First-principles data

HSE06 on r2SCAN geometries run on In-Ga-Zn oxide (amorphous, 5:1:3 metal atomic ratio), In atom (bonded to 6 O; 3.90 Å from the defect) at interstitial H (charge +1; as a hydroxyl; nearest metals Zn at 2.4 Å, In at 2.7 Å, Ga at 2.8 Å, In at 2.8 Å and Zn at 3.0 Å) (remark: such values missed their lab check, which had only other elements; a learned potential made the glass) finished: ¹¹⁵In C_Q = -141 MHz
r2SCAN+rVV10 run on one iron atom on a free-standing graphene sheet with a double-vacancy defect (remark: this method missed its lab check; may not be converged) finished: saddle-point energy for passing through, measured from the free-atom limit = -6.03 eV, energy of the penetration transition state referenced to bulk Fe = -1.15 eV, energy relative to an adatom on the pristine sheet at the transition state for passing through = -5.37 eV
r2SCAN meta-GGA run on In-Ga-Zn oxide (amorphous, 5:1:6 metal atomic ratio), Zn atom (bonded to 4 O; 3.62 Å from the defect) at an O vacancy holding two H (charge +2; as one H on metal and a hydroxyl; the missing O was bonded to 1 In, 1 Ga and 1 Zn; nearest metals Zn at 1.7 Å, Ga at 2.0 Å, In at 2.8 Å, Zn at 3.3 Å and Zn at 3.3 Å) (remark: not checked against measurements; a learned potential made the glass; without the cell's charged background, about 0.2 eV higher per unit of positive charge; with the core hole its sign may differ) finished: Zn 1s binding energy shift without final-state effects, relative to the Zn average in the defect-free film = 0.22 eV, initial-state Zn 1s core-level binding energy shift relative to the same atom in the defect-free structure = 0.08 eV
HSE06 ΔSCF on r2SCAN+rVV10 geometries run on amorphous SiO₂ surface with Si-CH₃ species at an areal density of 4.1 nm⁻², C atom (in a molecule with no bond to the surface; bonded to O and Co; one of 6 alike) of intact adsorbed dicobalt hexacarbonyl tert-butylacetylene, θ = 0.69 nm⁻² (remark: not checked against measurements; one small patch, and a learned potential made the glass; less sure, as electrons probably drifted into a level that the hole pulls down) finished: core-level C 1s binding-energy shift (relative to C bonded to O and Co in gaseous CCTBA) = -0.84 eV
r2SCAN-D4//ωB97X-D3(BJ) run on gas-phase dissociative electron attachment e⁻ + InMe2(OCH2CF3) → InMe(OCH2CF3) + CH3⁻ (remark: not checked against measurements) finished: thermochemical reaction threshold ΔE(0 K) = 2.53 eV
DD-PBE0 on HSE06 geometries run on wurtzite GaN (space group P63mc), Na on Ga's site, charge 0, spin 1, about Cs symmetry, nucleus: Ga with 4 N at 1.93 to 1.96 Å, 1.96 Å from the atom with the most spin, mean of 2 alike finished: ⁶⁹Ga nuclear quadrupole coupling eQV_zz/h = 15.3 MHz, spin-up minus spin-down electron count in the atom's Voronoi cell = -0.004 electrons
ωB97M-V with measured sublimation enthalpies run on the reaction Mo(PF3)6(g) + 2 O3(g) → Mo(s) + 6 POF3(g) (remark: this method missed its lab check) finished: 298 K reaction enthalpy = -18.87 eV
r2SCAN+rVV10 run on freestanding (101)-oriented tetragonal HfO₂ (P42/nmc) thin film with a thickness of 10 cation layers, Miller indices referred to a 3.6 × 3.6 × 5.2 Å cell, clean surface (remark: not checked against measurements) finished: average cation Bader charge in cation layer 1 from the surface (averaged over both surfaces) = 2.66 e, average cation Bader charge in cation layer 2 from the surface (averaged over both surfaces) = 2.68 e, average cation Bader charge in cation layer 3 from the surface (averaged over both surfaces) = 2.68 e, average cation Bader charge in cation layer 4 from the surface (averaged over both surfaces) = 2.68 e, average cation Bader charge in cation layer 5 from the surface (averaged over both surfaces) = 2.68 e
harmonic transition-state theory on RPBE//rev-vdW-DF2 run on the reaction Ta(CH3)2(NH2)Cl2* + H* → Ta(CH3)(NH2)Cl2* + CH4* on N-terminated ε-TaN(10-11) finished: log10(kf/s⁻¹) at 200 °C, per site at unit coverages = -1.9, log10(kf/s⁻¹) at 300 °C, per site at unit coverages = 0.8, log10(kf/s⁻¹) at 400 °C, per site at unit coverages = 2.7, 300 °C reverse rate constant per site at unit coverages, log10(k/s⁻¹) = -1.5
GGA-PBEsol run on Au adatom on Al/Au-terminated fluorite AuAl2(110), ideal truncation of the bulk crystal (remark: the same calculation in r2SCAN missed its lab check on pure metals' adatoms; may depend on the cell's size; this ideal face wouldn't be stable in equilibrium) finished: migration barrier along [1̄10] = 0.92 eV, Em (⊥ [1̄10]) = 1.16 eV
ωB97M-V//ωB97X-D3(BJ) run on gas-phase dissociative electron attachment e⁻ + GaMe3(AsH3) → GaMe2(AsH3)⁻ + CH3 (remark: not checked against measurements) finished: thermochemical reaction threshold ΔE(0 K) = 2.34 eV
LC-ωPBE-D3(BJ)/SMD//B3LYP-D4 run on F⁻ attack on a GeH(SiH₃)F-SiH₃ cluster representing SiGe with Ge–Si bond rupture in aqueous medium, explicit solvation by 3 further H2O, 1 mol dm⁻³ etchant, by an associative mechanism (remark: this method missed its lab check; no saddle was found, so a constrained structure stands in for it) finished: Gibbs energy of the second transition state relative to the separated reactants (Ge-O forms and Ge-Si breaks, 25 °C) = 162.4 kJ/mol
PBEsol ΔSCF on r2SCAN+rVV10 geometries run on uncovered (0001) face of ruthenium, F atom (bonded to 3 Ru of the surface) of the adsorbed product of the step WF6 → WF5* + F*, θ = 0.99 nm⁻² (remark: not checked against measurements; the product may have lower forms) finished: F 1s BE shift (after adding the work function of the surface without adsorbates, reference: F attached to W in WF₆ vapor) = -4.89 eV
binary-encounter-Bethe (BEB) theory on Hartree-Fock orbitals with an ωB97M-V threshold run on gaseous GeBr, name: bromogermylidyne radical (remark: not checked against measurements) finished: total electron ionization (EI) cross-section maximum = 8.32 Å², peak position of the electron-impact ionization cross section = 53 eV
ωB97M-V/SMD//B3LYP-D4 with no outer waters run on [Sr(NH₃)(OH)(H₂O)₅]⁺ in aqueous solution, pentagonal bipyramidal, S = 0 finished: E(HOMO) = -9.743 eV, lowest unoccupied MO energy (orbital may be spatially diffuse) = 0.333 eV, continuum solvation free energy ΔG_solv = -401.2 kJ mol⁻¹, dipole moment (origin at the center of mass) = 13.35 D
PBEsol (partly with r2SCAN force constants) + T-matrix and Boltzmann transport run on α-Al2O3 (space group R-3c), Y on Al's site, neutral, 1e20 defects/cm³ (remark: the same calculation in r2SCAN missed its lab check) finished: lattice thermal conductivity perpendicular to the c axis at room temperature = 26.4 W/m·K, lattice thermal conductivity along the c axis at room temperature = 26.0 W/m·K